When BiScTiO6 in I4 is calculated with r2SCAN, the energy of formation is -2.42 eV/atom. When Ag2HgGeTe3S in Cm is calculated with r²SCAN+rVV10, the energy of formation is -0.12 eV/atom. We ran r2SCAN on Li19Zr9CN17 in Cm and found that its energy of formation is -1.20 eV/atom. When Be2Co4Al2O11 in C2/c is calculated with PBEsol, the energy of formation is -1.89 eV/atom.